First-principles data

crystal & space group & system & theory & remark & result \\
\hline
aluminum & Fm-3m & pair of substitutional molybdenum (replacing aluminum) and interstitial oxygen atoms, 108-site supercell, pair separation 3.44 Å, 2 common host neighbors, O coordinated by 4 Al & RPBE on rescaled r2SCAN geometries & not checked against measurements; takes r2SCAN's k-mesh correction, which is too large for this functional; may not be converged with the k-mesh & binding energy (positive for attraction) 0.028 eV \\
isolated Mg atom on substrate-free single-layer h-BN with a 21.8° misorientation tilt boundary of pentagons and heptagons having homonuclear N-N bonds & - & - & RPBE on r2SCAN+rVV10 geometries & the same calculation in r2SCAN+rVV10 missed its lab check & binding energy at the global-minimum site with respect to the free atom, positive if bound 0.15 eV; energy at the most stable site relative to an adatom on the pristine sheet -0.20 eV \\
one Sb atom on free-standing monolayer 1H-WSe2 with one Se vacancy in the upper face & - & - & HSE06+rVV10 on r2SCAN+rVV10 geometries & the same calculation in r2SCAN+rVV10 missed its lab check & binding energy at the global-minimum site with respect to the free atom, positive if bound 3.75 eV; saddle-point energy for permeation relative to the free atom 2.71 eV; energy at the most stable site relative to an adatom on the pristine sheet -3.44 eV; energy at the top of the pass-through path measured from the adatom state on the pristine monolayer 3.02 eV \\
single In atom on freestanding graphene with a divacancy reconstructed into three pentagons and three heptagons & - & - & r2SCAN+rVV10 & this method missed its lab check & binding energy at the global-minimum site with respect to the free atom, positive if bound 2.29 eV; saddle-point energy for permeation relative to the free atom 4.90 eV; formation energy at the most stable site, referenced to bulk In 0.36 eV; ΔE_TS for passing through the sheet (ref. bulk In) 7.54 eV; energy at the most stable site relative to an adatom on the pristine sheet -1.35 eV; energy at the top of the pass-through path measured from the adatom state on the pristine monolayer 5.84 eV \\
one Y atom on free-standing graphene bearing a double vacancy with 4 rim substitutions alternating between N and O & - & - & rev-vdW-DF2 on r2SCAN+rVV10 geometries & the same calculation in r2SCAN+rVV10 missed its lab check & binding energy at the global-minimum site with respect to the free atom, positive if bound 6.20 eV; saddle-point energy for permeation relative to the free atom -4.33 eV; energy at the most stable site relative to an adatom on the pristine sheet -4.50 eV; energy at the top of the pass-through path measured from the adatom state on the pristine monolayer -2.63 eV \\
isolated Bi atom on substrate-free 1H-WSe₂ single layer with two side-by-side through-thickness Se divacancies & - & - & RPBE on r2SCAN+rVV10 geometries & the same calculation in r2SCAN+rVV10 missed its lab check & binding energy at the global-minimum site with respect to the free atom, positive if bound 1.91 eV; saddle-point energy for permeation relative to the free atom 0.79 eV; energy at the most stable site relative to an adatom on the pristine sheet -1.97 eV; energy at the top of the pass-through path measured from the adatom state on the pristine monolayer 0.73 eV \\
one Ni atom on free-standing monolayer 1H-MoS2 with a 21.8° tilt boundary of pentagons and heptagons, with Mo-Mo bonds & - & - & r2SCAN+rVV10 & this method missed its lab check & binding energy at the global-minimum site with respect to the free atom, positive if bound 4.79 eV; saddle-point energy for permeation relative to the free atom -3.82 eV; formation energy at the most stable site, referenced to bulk Ni 0.05 eV; ΔE_TS for passing through the sheet (ref. bulk Ni) 1.03 eV; energy at the most stable site relative to an adatom on the pristine sheet -1.52 eV; energy at the top of the pass-through path measured from the adatom state on the pristine monolayer -0.55 eV \\
one Pt atom on free-standing monolayer 1H-MoS2 with Re in place of one Mo & - & - & HSE06+rVV10 on r2SCAN+rVV10 geometries & the same calculation in r2SCAN+rVV10 missed its lab check; a lower state that displaces an atom of the sheet isn't counted & binding energy at the global-minimum site with respect to the free atom, positive if bound 2.92 eV; energy at the most stable site relative to an adatom on the pristine sheet -0.04 eV \\
one Cu atom on free-standing nanoporous graphene with a H-terminated one-ring pore (6 C atoms removed, 6 rim atoms each bonded to one H) & - & - & r2SCAN+rVV10 & this method missed its lab check & binding energy at the global-minimum site with respect to the free atom, positive if bound 0.89 eV; formation energy at the most stable site, referenced to bulk Cu 3.25 eV; energy at the most stable site relative to an adatom on the pristine sheet -0.26 eV \\
Co & Fm-3m & O-O pair (interstitial O), 108-site supercell & RPBE on rescaled r2SCAN geometries & not checked against measurements & binding energy of the lowest-energy configuration found (positive = attractive) 0.219 eV \\
ruthenium & P6₃/mmc & pair of substitutional aluminum (replacing ruthenium) and interstitial hydrogen atoms, 96-site supercell, pair separation 3.28 Å, 3 common host neighbors, H coordinated by 6 Ru & PBEsol on rescaled r2SCAN geometries & not checked against measurements & binding energy (positive for attraction) 0.060 eV \\
one Zn atom on free-standing graphene with a four-atom hole (one C and its three neighbours) whose 6 rim atoms each carry one H & - & - & r2SCAN+rVV10 & this method missed its lab check & binding energy at the global-minimum site with respect to the free atom, positive if bound 0.18 eV; saddle-point energy for permeation relative to the free atom 1.30 eV; formation energy at the most stable site, referenced to bulk Zn 1.50 eV; ΔE_TS for passing through the sheet (ref. bulk Zn) 2.99 eV; energy at the most stable site relative to an adatom on the pristine sheet -0.04 eV; energy at the top of the pass-through path measured from the adatom state on the pristine monolayer 1.44 eV \\
Mn adatom on free-standing graphene with a tetravacancy (one C and its three nearest neighbours removed) & - & - & RPBE on r2SCAN+rVV10 geometries & the same calculation in r2SCAN+rVV10 missed its lab check & binding energy at the global-minimum site with respect to the free atom, positive if bound 2.43 eV; energy at the most stable site relative to an adatom on the pristine sheet -2.66 eV \\
one Ti atom on free-standing pristine monolayer h-BN, at 2% biaxial tension & - & - & rev-vdW-DF2 on r2SCAN+rVV10 geometries & the same calculation in r2SCAN+rVV10 missed its lab check & binding energy at the global-minimum site with respect to the free atom, positive if bound 1.01 eV; saddle-point energy for permeation relative to the free atom 3.57 eV \\
one Li atom on free-standing nanoporous graphene with a F-terminated one-ring pore (6 C atoms removed, 6 rim atoms each bonded to one F) & - & - & rev-vdW-DF2 on r2SCAN+rVV10 geometries & the same calculation in r2SCAN+rVV10 missed its lab check & binding energy at the global-minimum site with respect to the free atom, positive if bound 2.91 eV; energy at the most stable site relative to an adatom on the pristine sheet -1.60 eV \\
single Sr atom on S-deficient freestanding monolayer 1T-SnS₂, with a closest pair of S atoms removed from the top and bottom surfaces & - & - & rev-vdW-DF2 on r2SCAN+rVV10 geometries & the same calculation in r2SCAN+rVV10 missed its lab check & binding energy at the global-minimum site with respect to the free atom, positive if bound 4.77 eV; energy at the most stable site relative to an adatom on the pristine sheet -1.04 eV \\
one Y atom on free-standing monolayer 1H-TaS2 with two S vacancies, one in each face and as close as they can be & - & - & rev-vdW-DF2 & the same calculation in r2SCAN+rVV10 missed its lab check; a lower state that displaces an atom of the sheet isn't counted & binding energy at the global-minimum site with respect to the free atom, positive if bound 6.38 eV; formation energy at the most stable site, referenced to bulk Y -2.15 eV; energy at the most stable site relative to an adatom on the pristine sheet 0.28 eV \\
one Cu atom on a substrate-free 1H-WSe₂ single layer with an isolated Se vacancy in the upper atomic plane of Se & - & - & r2SCAN+rVV10 & this method missed its lab check & binding energy at the global-minimum site with respect to the free atom, positive if bound 3.26 eV; formation energy at the most stable site, referenced to bulk Cu 0.88 eV; energy at the most stable site relative to an adatom on the pristine sheet -1.94 eV \\
one Cu adatom on free-standing monolayer h-BN with a four-atom hole (one N and its three neighbours) whose 6 rim atoms are replaced by O & - & - & HSE06+rVV10 on r2SCAN+rVV10 geometries & the same calculation in r2SCAN+rVV10 missed its lab check & binding energy at the global-minimum site with respect to the free atom, positive if bound 0.23 eV; saddle-point energy for permeation relative to the free atom 0.26 eV; energy at the most stable site relative to an adatom on the pristine sheet 0.02 eV; energy at the top of the pass-through path measured from the adatom state on the pristine monolayer 0.51 eV \\
one Mg atom on a substrate-free 1H-TaS₂ single layer with an isolated S vacancy in the upper atomic plane of S & - & - & r2SCAN+rVV10 on rev-vdW-DF2 geometries & this method missed its lab check; noisy, as this method makes the sheet falsely magnetic & binding energy at the global-minimum site with respect to the free atom, positive if bound 2.22 eV; saddle-point energy for permeation relative to the free atom 0.41 eV; energy at the most stable site relative to an adatom on the pristine sheet 0.45 eV; energy at the top of the pass-through path measured from the adatom state on the pristine monolayer 3.08 eV \\
single Sb atom on freestanding 1H-MoS₂ monolayer with an S divacancy formed by removing the top and bottom S atoms of one column & - & - & RPBE on r2SCAN+rVV10 geometries & the same calculation in r2SCAN+rVV10 missed its lab check & binding energy at the global-minimum site with respect to the free atom, positive if bound 2.06 eV; saddle-point energy for permeation relative to the free atom 1.98 eV; energy at the most stable site relative to an adatom on the pristine sheet -2.26 eV; energy at the top of the pass-through path measured from the adatom state on the pristine monolayer 1.78 eV \\
one Ag atom on free-standing pristine monolayer 1T-HfS2 & - & - & rev-vdW-DF2 on r2SCAN+rVV10 geometries & the same calculation in r2SCAN+rVV10 missed its lab check & binding energy at the global-minimum site with respect to the free atom, positive if bound 1.27 eV \\
isolated Sn atom on free-standing monolayer 1H-MoS₂ containing a tilt grain boundary of misorientation angle 21.8° made of 5- and 7-membered rings with Mo-Mo homoelemental bonds & - & - & rev-vdW-DF2 on r2SCAN+rVV10 geometries & the same calculation in r2SCAN+rVV10 missed its lab check & binding energy at the global-minimum site with respect to the free atom, positive if bound 3.40 eV; saddle-point energy for permeation relative to the free atom -0.46 eV; energy at the most stable site relative to an adatom on the pristine sheet -2.19 eV; energy at the top of the pass-through path measured from the adatom state on the pristine monolayer 0.75 eV \\
single Ga adatom on a free-standing pristine 1H-MoSe₂ monolayer & - & - & HSE06+rVV10 on r2SCAN+rVV10 geometries & the same calculation in r2SCAN+rVV10 missed its lab check & binding energy at the global-minimum site with respect to the free atom, positive if bound 1.35 eV; saddle-point energy for permeation relative to the free atom 1.59 eV \\
Li single atom on a free-standing 1H-WSe₂ monolayer with a single O-for-Se substitution in the top Se layer & - & - & rev-vdW-DF2 on r2SCAN+rVV10 geometries & the same calculation in r2SCAN+rVV10 missed its lab check & binding energy at the global-minimum site with respect to the free atom, positive if bound 1.55 eV; saddle-point energy for permeation relative to the free atom 2.52 eV; energy at the most stable site relative to an adatom on the pristine sheet -0.52 eV; energy at the top of the pass-through path measured from the adatom state on the pristine monolayer 3.55 eV \\
one Na atom on free-standing monolayer 1H-MoS2 with a vacancy of one Mo and three of its S neighbours (cut from the upper face) & - & - & HSE06+rVV10 on r2SCAN+rVV10 geometries & the same calculation in r2SCAN+rVV10 missed its lab check & binding energy at the global-minimum site with respect to the free atom, positive if bound 2.52 eV; saddle-point energy for permeation relative to the free atom -0.94 eV; energy at the most stable site relative to an adatom on the pristine sheet -1.06 eV; energy at the top of the pass-through path measured from the adatom state on the pristine monolayer 0.52 eV \\
one Ni atom on suspended single-layer 1H-WS₂ with a vacancy cluster of one W plus its six nearest-neighbour S atoms & - & - & HSE06+rVV10 on r2SCAN+rVV10 geometries & the same calculation in r2SCAN+rVV10 missed its lab check; the empty opening is metastable & binding energy at the global-minimum site with respect to the free atom, positive if bound 5.18 eV; energy at the most stable site relative to an adatom on the pristine sheet -3.09 eV \\
single-atom Nb on a suspended graphene monolayer with a 21.8° misorientation tilt grain boundary built from pentagons and heptagons & - & - & RPBE on r2SCAN+rVV10 geometries & the same calculation in r2SCAN+rVV10 missed its lab check & binding energy at the global-minimum site with respect to the free atom, positive if bound 1.72 eV; saddle-point energy for permeation relative to the free atom 1.98 eV; energy at the most stable site relative to an adatom on the pristine sheet -0.99 eV; energy at the top of the pass-through path measured from the adatom state on the pristine monolayer 2.71 eV \\
one Rh atom on free-standing monolayer 1H-MoTe2 with O in place of one Te of the upper face & - & - & r2SCAN+rVV10 & this method missed its lab check & binding energy at the global-minimum site with respect to the free atom, positive if bound 3.75 eV; saddle-point energy for permeation relative to the free atom -2.54 eV; formation energy at the most stable site, referenced to bulk Rh 2.04 eV; ΔE_TS for passing through the sheet (ref. bulk Rh) 3.25 eV; energy at the most stable site relative to an adatom on the pristine sheet -0.67 eV; energy at the top of the pass-through path measured from the adatom state on the pristine monolayer 0.53 eV \\
single Ir atom on S-deficient freestanding monolayer 1T-SnS₂, with a closest pair of S atoms removed from the top and bottom surfaces & - & - & HSE06+rVV10 on r2SCAN+rVV10 geometries & the same calculation in r2SCAN+rVV10 missed its lab check & binding energy at the global-minimum site with respect to the free atom, positive if bound 7.17 eV; saddle-point energy for permeation relative to the free atom -4.63 eV; energy at the most stable site relative to an adatom on the pristine sheet -1.80 eV; energy at the top of the pass-through path measured from the adatom state on the pristine monolayer 0.74 eV \\
copper & Fm-3m & C_i-H_i defect pair, supercell: 108 sites, separation: 5.08 Å, shared host neighbors: none, Cu neighbors: 6 for C, 6 for H & RPBE on rescaled r2SCAN geometries & not checked against measurements & binding energy (positive for attraction) 0.004 eV \\
one Cr atom on free-standing monolayer h-BN with a single B vacancy & - & - & RPBE on r2SCAN+rVV10 geometries & the same calculation in r2SCAN+rVV10 missed its lab check & binding energy at the global-minimum site with respect to the free atom, positive if bound 8.67 eV; saddle-point energy for permeation relative to the free atom -7.22 eV; energy at the most stable site relative to an adatom on the pristine sheet -8.80 eV; energy at the top of the pass-through path measured from the adatom state on the pristine monolayer -7.35 eV \\